First-principles data

| Crystal | System | Functional | Remark | Mean reaction energy between zero coverage and this coverage [eV] |
|---|---|---|---|---|
| Ir(100) surface carrying 27.2 adsorbed oxygen atoms per nm², with no termination before adsorption | reaction H2O(g) → O(surface) + H2(g), cell area 1.18 nm² | rev-vdW-DF2//r²SCAN+rVV10 | r2SCAN+rVV10 missed its lab check; a rebuilt layer, which a real surface needn't reach | 1.09 |